Computed values

tetragonal ordered Ba0.2Ca0.8S (space group I4/mmm, #139) by r2SCAN -> magnetization M 0.00 μB/atom
Sr3Sc2Te2O12 (space group R-3), (21-31) surface by r2SCAN (remark: may be polar) -> surface energy γ 1.48 J m-2
NaLiSc2Hf4S12 (space group Cm) by r2SCAN -> magnetization M 0.00 μB/atom
orthorhombic Sr2SiO4 by r2SCAN -> calculated density 4.56 g cm⁻³, ΔE vs. competing phases 6 meV per atom, E_coh 6.09 eV atom⁻¹ [experiment: density 4.5 g/cm³ (orthorhombic, 298 K)]
orthorhombic TiO2 (space group Pbcn, #60) by r2SCAN -> heat of formation -3.27 eV atom⁻¹ [experiment: TiO2 (phase not stated): formation enthalpy -938.7 kJ/mol (298 K)]
triclinic Ba6Mo5O20(AsO4) (space group P-1, #2), (001) surface plane by the study of adsorption in HSE06 (starting from r2SCAN's structures) -> E_ads of H2O (HSE06) -0.68 eV
NaBiSe2 (space group R-3m) by r2SCAN+rVV10 -> shallow-donor binding energy in the hydrogenic effective-mass approximation 3.7 meV, effective donor Bohr radius aD 57.7 Å, static dielectric constant for point-charge screening 35.7
tetragonal CsAuSn14Te14 (space group I4/m, #87) by r2SCAN+rVV10 -> calculated density 6.58 g cm⁻³, ΔE vs. competing phases 53 meV per atom, E_coh 3.22 eV atom⁻¹, Fermi-level density of states 0.23 per eV per atom
monoclinic WRe2Rh3 (space group P2/c, #13) by r2SCAN -> K0 341 GPa
orthorhombic LaTc4Ge2 (space group Cmmm, #65) by r2SCAN -> shear modulus 99 GPa, Young's modulus 243 GPa
hexagonal Nb5Ge4 (space group P63/mcm, #193) by r2SCAN -> heat of formation -0.46 eV atom⁻¹
(001)-oriented orthorhombic CaF2 surface by r2SCAN+rVV10 -> surface energy γ 0.83 J m-2 [experiment: CaF2 (phase not stated): surface energy 0.45 J/m² (78 K)]
monoclinic ScHf4TaO12 (space group P21, #4) by HSE06 -> cell volume per atom 11.3 Å^3/atom
triclinic CaMgMo6S8 (space group P-1, #2) by r2SCAN+rVV10 -> calculated density 5.03 g cm⁻³, ΔE vs. competing phases 5 meV per atom, E_coh 5.13 eV atom⁻¹
rhombohedral Tl2Ba2O3 (space group R-3m, #166) by r2SCAN+rVV10 -> calculated density 7.92 g cm⁻³, ΔE vs. competing phases 50 meV per atom, E_coh 4.44 eV atom⁻¹
cubic FeGe by OFR2 -> heat of formation -0.03 eV atom⁻¹